r2SCAN+rVV10 run on Cd8S5SeTe2 (Pmm2), Hg substituting for Cd (site 1 of 6), 1 in 16 (remark: doubtful: it includes the strain energy of another functional's geometry) finished: substitution energy = 0.95 eV
HSE06 hybrid DFT run on orthorhombic Cu₂GeSe₃, Al_{Ge} center, 1 out of 5 finished: average DOS within approximately ±0.4 eV of the Fermi level = 0.157 states/eV per atom